Q: What does PBEsol+D3 give for tetragonal Zn5In2S8 (I-4m2)?
A: The hole mass (harmonic mean over directions) is 0.512 m_e.

Task: estimate the GGA-PBEsol result for WRhPtNi (I-4m2).
Answer: resistivity times mean free path, ρλ (mean over directions) 9.888 10⁻¹⁶ Ω m², resistivity times mean free path, ρλ (in the basal plane) 10.96 10⁻¹⁶ Ω m², resistivity times mean free path, ρλ (along c) 8.270 10⁻¹⁶ Ω m², Poisson's ratio (Hill average) 0.301, longitudinal speed of sound in a polycrystal 5.466 km/s and transverse speed of sound in a polycrystal 2.918 km/s

Q: What does GGA-PBEsol give for monoclinic Pt2P3N (P21) (ε = -4.5% along [010], all other strain components zero) (remark: without LO-TO splitting)?
A: The top optical phonon is 719 cm-1.

Task: estimate the r2SCAN+D3(BJ)-ATM result for tetragonal ordered In0.6Al0.4As (I-4m2).
Answer: computed band gap 0.92 eV

Q: What does GFN1-xTB (tight binding) give for orthorhombic ordered PbSe0.5Te0.5 (Pmm2)?
A: The lowest optical phonon at the zone centre (negative if imaginary) is 15.78 cm⁻¹.

Q: What does GGA-PBEsol give for monoclinic Mg4CoNiO6 (C2/m)?
A: The volume is 9.2 Å³/atom.

Q: What does HSE give for orthorhombic Ta5Pt (Cmmm)?
A: The lowest optical phonon at the zone centre (negative if imaginary) is 80.30 cm⁻¹.

Task: estimate the GGA-PBEsol result for cubic InGeSb (P213) (constrained to the AuGeSb lattice).
Answer: lowest optical phonon at the zone centre (negative if imaginary) -40.65 cm⁻¹

Q: What does r²SCAN give for rhombohedral ordered Sn0.375Ge0.625 (R3m) (remark: without LO-TO splitting)?
A: The top optical phonon is 269 cm-1.

Task: estimate the r²SCAN result for trigonal RbGeSbI6 (P312).
Answer: computed smallest direct gap 2.661 eV

Task: estimate the PET-MAD-S 1.6 (machine-learned potential) result for tetragonal LaSc2InN4 (P4/mmm).
Answer: elastic constant C44 105.9 GPa, Poisson's ratio (Hill average) 0.249, longitudinal speed of sound in a polycrystal 6.994 km/s, transverse speed of sound in a polycrystal 4.041 km/s and elastic Debye temperature 558.1 K

Task: estimate the HSE result for orthorhombic Nb5Ag (Cmmm) (uniaxial strain ∥ [100]: +3%).
Answer: volume 18.0 Å³/atom